MoRh<sub>2</sub>O<sub>6</sub> [No. 136] by DFT (PBEsol) => formation energy per atom -1.3 eV per atom
orthorhombic BeSiN<sub>2</sub> [No. 33] by HSE06 hybrid DFT => formation energy per atom -1.4 eV per atom
Rb2SnBr5Cl [I4mm] by PET-OMat-S+D3(BJ) (machine-learned potential) => formation energy per atom -1.6 eV per atom
InMo<sub>4</sub>GeC<sub>2</sub> [No. 187] by HSE06 hybrid DFT (remark: doubtful: it includes the strain energy of another functional's geometry) => formation energy per atom -0.1 eV per atom